Calculated properties

Within r2SCAN + T-matrix and Boltzmann transport, Zn on C's site in 4H-SiC [P63mc] (4H polytype, hexagonal (h) C site, charge -1, 1 unpaired electron, no free-carrier scattering, 1e20 defects/cm³, averaged over directions) (remark: this method missed its lab check on dopants that give free carriers; leaves out scattering by the defect's spin or reorientation; rough, as its electronic state depends on the k-points) is found to have a lattice thermal conductivity at room temperature with defect scattering from the mass difference only of 215 W/mK.